First-principles data

crystal & space group & theory & result \\
\hline
InGaAsP & Cc & HSE06 & calculated band gap 1.41 eV \\
Sr$_2$Ir$_3$O$_8$ & C2/m & r²SCAN & net magnetic moment 0.00 μB/atom \\
CaAuSb & P6$_3$mc & r²SCAN & shear modulus 29 GPa; Young's modulus 72 GPa \\
Al3BN4 & Cm & AFQMC on cohesion (with the RPA's size correction) & cohesive energy by AFQMC 5.83 eV per atom; share of the cohesive energy that comes from correlation 35 % \\